otherwise hydrogen-terminated Si(110) surface, band of the Si-Si stretch of SiH3 bonded to Si (mixed with the motion of the slab's own bonds; one mode per cell) at the reacting site after the step Si2H6(g) → SiH3* + SiH3* (at two bonded surface atoms (bare Si and bare Ge)), 1.3 nm² cell | rev-vdW-DF2 (remark: the product may have lower forms; less sure, as it couples to atoms that were held) | vibrational frequency in the harmonic approximation 436 1/cm
aluminum nitride, N_i-Y_Al complex, charge -1, Cs symmetry, local vibrational mode: the highest of 2 | PBEsol at r2SCAN's lattice | vibrational frequency in the harmonic approximation 1121 1/cm
α-cristobalite SiO2(101) surface with 4.9 single silanol groups per nm², band of the rock of CH3 bonded to C (mixed with the skeletal bend at C bonded to three C and O; skeletal bend at Hf bonded to two Cl and three O; the 5th highest in wavenumber of 5 such; one mode per cell) at the reacting site after the step O-HfCl3* + tBuOH → O-HfCl2(OtBu)* + HCl (earlier: HfCl4 binds at O-H and loses Cl as HCl), 1.6 nm² cell | rev-vdW-DF2 (remark: such values missed their lab check in r2SCAN+rVV10; the product may have lower forms) | vibrational frequency in the harmonic approximation 447 1/cm
hydroxylated monoclinic HfO2(001), with 7.6 bridging OH per nm², band of the bend of OH bonded to two Hf (the higher in wavenumber of 2 such; one mode per cell) at the reacting site before the step O-H* + O-MoO2Cl* → (O)2MoO2* + HCl (earlier: MoO2Cl2 binds at O-H and loses Cl as HCl), 1.1 nm² cell | r2SCAN+rVV10 (remark: such values missed their lab check in r2SCAN+rVV10) | vibrational frequency in the harmonic approximation 1219 1/cm | harmonic frequency of the deuterated isotopologue (D replacing H) 880 1/cm
bare Ru(0001), band of the symmetric C-H stretch of CH3 bonded to three Ru (one mode per cell) at the reacting site after the step NMe2* → NMe* + CH3* (earlier: NMe2 is adsorbed alone), 1.0 nm² cell | DFT (PBEsol) (remark: such values missed their lab check in r2SCAN+rVV10; the product may have lower forms) | vibrational frequency in the harmonic approximation 2648 1/cm
amorphous InGaZnO4 with 6.9 OH/nm², band of the Ga-O stretch of O bonded to Ga and Si (mixed with the symmetric Si-O stretch of O bonded to Ga and Si; the lower in wavenumber of 2 such; one mode per cell) at the reacting site after the step O-H* + O-SiMe2(NMe2)* → (O)2SiMe2* + HNMe2 (earlier: SiMe2(NMe2)2 binds at O-H and loses NMe2 as HNMe2), 1.2 nm² cell | rev-vdW-DF2 (remark: such values missed their lab check in r2SCAN+rVV10; one small patch, and a learned potential made the glass; the product may have lower forms) | vibrational frequency in the harmonic approximation 502 1/cm
otherwise hydrogen-terminated Ge(110) surface, band of the Ge-H stretch of GeH bonded to three Ge (2 modes per cell) beside the reacting site before the step B2H6(g) → BH3* + BH3(g) (at two bonded surface atoms (bare Ge and bare Ge)), 1.4 nm² cell | r2SCAN+rVV10 | harmonic band position averaged over modes with intensities as weights 2034 1/cm | band position with Morse anharmonic correction 1953 1/cm | harmonic frequency of the deuterated isotopologue (D replacing H) 1448 1/cm
bare Mo(110) surface, band of the symmetric stretch of H bonded to Mo and Si (mixed with the antisymmetric stretch of H bonded to Mo and Si; one mode per cell) at the reacting site after the step SiH2Cl* → SiH2* + Cl* (earlier: SiH2Cl2 dissociates at its bond to Cl), 1.1 nm² cell | DFT (PBEsol) (remark: such values missed their lab check in r2SCAN+rVV10; the product may have lower forms) | vibrational frequency in the harmonic approximation 1570 1/cm
β-Si3N4(0001) (NH2: 6.0 nm⁻², NH: 6.0 nm⁻²), band of the N-H stretch of hydrogen-bonded NH2 bonded to Hf and Si (the lower in wavenumber of 2 such; one mode per cell) at the reacting site after the step N-HfCl3* + NH3 → N-HfCl2(NH2)* + HCl (earlier: HfCl4 binds at N-H and loses Cl as HCl), 1.5 nm² cell | r2SCAN+rVV10 (remark: such values missed their lab check in r2SCAN+rVV10; the product may have lower forms) | vibrational frequency in the harmonic approximation 3194 1/cm | harmonic frequency of the deuterated isotopologue (D replacing H) 2321 1/cm
fluorite calcium fluoride, F_i-Na_Ca complex, charge 0, Cs symmetry, local vibrational mode: the 3rd highest of 3, an asymmetric Na-F-Ca stretch | DFT (r2SCAN) (remark: the structure may be metastable in r2SCAN; the structure changed as it relaxed; less sure, as it changed much in a smaller cell; may lie within the host's longitudinal optical band) | vibrational frequency in the harmonic approximation 448 1/cm
OH-terminated 4H-SiC(0001) (one OH per surface Si atom), band of the Si-O stretch of OH bonded to Hf and Si (2 modes per cell) at the reacting site after the step O-H* + Hf(NMe2)4 → O-Hf(NMe2)3* + HNMe2, 1.0 nm² cell | rev-vdW-DF2 (remark: an idealized termination; the product may have lower forms) | harmonic band position averaged over modes with intensities as weights 759 1/cm
OH-terminated α-Al2O3(0001) with 15.3 bridging OH nm⁻², band of the O-H stretch of hydrogen-bonded OH bonded to two Al (the higher in wavenumber of 2 such; one mode per cell) at the reacting site before the step O-SiMe3* + TiCl4 → O-TiCl3* + SiMe3Cl (earlier: SiMe3(NMe2) binds at O-H and loses NMe2 as HNMe2), 1.4 nm² cell | r2SCAN+rVV10 (remark: such values missed their lab check in r2SCAN+rVV10) | vibrational frequency in the harmonic approximation 3861 1/cm | harmonic frequency of the deuterated isotopologue (D replacing H) 2809 1/cm